First-principles data

β-Si3N4(0001) with mixed OH/NH termination (6.0 and 6.0 groups per nm², respectively), reaction N-H* + butanal → N-(butanal·H)*, in-plane cell area 1.50 nm², pressure of the gas 10 Pa / transition-state theory on ωB97M-V//r2SCAN+rVV10 (remark: r2SCAN+rVV10 missed its lab check on sticking probabilities; a lower path may exist; the slab has a lower form; with estimated vibrations) / log k (base 10, k in s⁻¹) for the surface reaction from the adsorbed state at 250 °C: -13.4